First-principles data

formula	space group	case	theory	remark	result
Sc3P2	Pnma, orthorhombic	r2SCAN structure, axes b < a < c	DFT-r2SCAN	-	G/A (ballistic) across (001) 0.153 ×10¹⁵ S/m²; G/A (ballistic) across (100) 0.164 ×10¹⁵ S/m²; G/A (ballistic) across (010) 0.357 ×10¹⁵ S/m²; G/A (ballistic) across (110) 0.326 ×10¹⁵ S/m²; G/A (ballistic) across (101) 0.171 ×10¹⁵ S/m²; G/A (ballistic) across (011) 0.348 ×10¹⁵ S/m²
substitutional Hf on one Si site 1.5 Å below the Si-terminated IrSi(011) surface	-	axes b < a < c	RPBE on rescaled rev-vdW-DF2 geometries	the same calculation in rev-vdW-DF2 missed its lab check on pure metals; a whole plane shifted sideways, so it may depend on the slab's size	substitution energy E_sub (Hf on the Si site, elemental solid reference states) 0.50 eV
amorphous InZnO_x (In/Zn = 1/2)	-	Zn atom (neighbours O at 1.90, 1.91 and 1.95 Å; H at 1.85 Å; nearest metal In at 3.04 Å; 1.85 Å from the defect) at an O vacancy holding two H (charge +2; as one H on metal and a hydroxyl; the missing O was bonded to 2 In and 2 Zn; nearest metals Zn at 1.9 Å, In at 2.0 Å, In at 2.3 Å, Zn at 3.0 Å and Zn at 3.5 Å)	HSE06 on r²SCAN geometries	such values missed their lab check; a learned potential made the glass	⁶⁷Zn NMR quadrupolar coupling parameter C_Q 30.6 MHz; η_Q 0.51
amorphous InGaO_x (In/Ga = 1/2)	-	O atom (bonded to 1 In and 2 Ga; 3.16 Å from the defect) at an O vacancy holding one H (charge +1; as H on metal; the missing O was bonded to 1 In and 3 Ga; nearest metals Ga at 2.1 Å, Ga at 2.1 Å, In at 2.2 Å, Ga at 2.4 Å and Ga at 3.2 Å)	DFT-r2SCAN	not checked against measurements; a learned potential made the glass; without the cell's charged background, about 0.2 eV higher per unit of positive charge; with the core hole its sign may differ	O 1s XPS binding energy shift (initial-state approximation) referenced to the mean of all O sites in the defect-free film 0.27 eV; O 1s binding energy shift in the initial-state approximation, relative to the same atom without the defect 0.10 eV
Si(100)-(2×1), with one F on each dimer atom	-	etch step (*Ge)2(*GeF)SiF + HF(g) → (*Ge)2SiF2 + *GeHF (HF breaking the Si-Ge dimer bond; Ge in place of three of the site's Si neighbours), 1.18 nm² cell	rev-vdW-DF2//r²SCAN+rVV10	r2SCAN+rVV10 missed its lab check on barriers	reaction barrier with respect to the adsorbed reactant 1.26 eV; energy of the TS referenced to the separated reactants 0.88 eV; barrier height for the reverse reaction 2.32 eV
CH3C(N)NCHO adsorbed on Cu(111)	-	-	optB88-vdW//rev-vdW-DF2	the same calculation in rev-vdW-DF2 missed its lab check	energy of formation from CH4(g), NH3(g), H2O(g) and H2(g) 4.30 eV
P42/nmc Hf0.5Zr0.5O2 containing 3.12 cation% Si and non-compensating O vacancies on 1.56% of the O sublattice	-	stress-free, one quasi-random Zr16Hf15SiO63 cell	DFT (LDA)	not checked against measurements	pseudocubic lattice parameter, shortest axis 5.012 Å; second-longest pseudocubic lattice parameter 5.016 Å; longest pseudocubic lattice parameter 5.075 Å
a-In–Ga–Zn–O with cation ratio In:Ga:Zn = 1:1:2	-	O atom (neighbours Ga at 1.85 Å (which has 4 O), Zn at 1.99 Å (4 O), Zn at 2.04 Å (4 O), Zn at 2.22 Å (4 O); 2.37 Å from the defect) at interstitial H (charge -1; as H on metal; nearest metals Zn at 1.7 Å, In at 1.9 Å, Zn at 2.3 Å, Zn at 2.9 Å and Ga at 3.1 Å)	LAK ΔSCF on r²SCAN geometries	not checked against measurements; a learned potential made the glass; usually not the lowest form at this charge; includes a lasting rearrangement of the glass; without the cell's charged background, about 0.2 eV higher per unit of positive charge	O 1s chemical shift in binding energy, referenced to the average of all O sites in the defect-free film -0.22 eV
the aqueous cleavage of the Sn-N bond of Sn(OH)3-NHSn(OH)3 (a cluster model of the oxidised surface of a nitride of Sn) by H2O2 (keeping its O-O bond)	-	3 further explicit waters, etchant at 1 mol/L, an alternative to the lowest path found, a path on which the metal first binds the new group	LC-ωPBE-D3(BJ)/SMD//B3LYP-D4	this method missed its lab check; the metal has fewer neighbors than in many solids, so may react far more easily than its film; the metal may hold too few waters; ωB97M-V's barriers on metals are below measured ones; forms with a further bridge, which can be much lower, were left out	ΔG‡(25 °C, largest rise from reactants or any earlier minimum) 116.7 kJ mol⁻¹
Al3Ni	Pnma, orthorhombic	vacancy-mediated Al self-diffusion jump, 2.73 Å jump with fractional vector 0.16, 0.11, 0.5, from the 8d Al site to an equivalent one	LAK + a wind-force scattering model	the same calculation in r2SCAN missed its lab check; the calculated sign isn't robust; its sign is often wrong in transition metals	electromigration wind-force coefficient K, Z*_wind × ρ, with j parallel to the jump vector (negative = force in the direction of electron flow) -18 μΩ·cm
Mo3Si	Pm-3n	Mo vacancy	r²SCAN + defect scattering theory	not checked against measurements	dilute-limit defect resistivity per at.% 21.7 μΩ cm per at.%
decomposition of surface-bound HCN to surface-bound CN and hydrogen adatom on Co(0001)	-	-	harmonic transition-state theory on optB88-vdW//rev-vdW-DF2	the same calculation in rev-vdW-DF2 missed its lab check on barriers	log10(k_1/s⁻¹), forward step, T = 200 °C 4.9; log10(k_1/s⁻¹), forward step, T = 300 °C 6.4; log10(k_1/s⁻¹), forward step, T = 400 °C 7.5; lg(k_rev/s⁻¹) at 300 °C, site-normalised, unit coverages 5.7; reactive sticking coefficient at 300 °C (log10) 0.0